Calculated properties

silicon atom replacing aluminum at the Σ3 [1-10](112) symmetric tilt grain boundary in NiAl of CsCl type, area per solute atom of 0.80 nm² by DFT-PBEsol (remark: not checked against measurements) → minimum segregation energy over all sites, relative to a substitutional site in bulk NiAl (negative if bound) -0.09 eV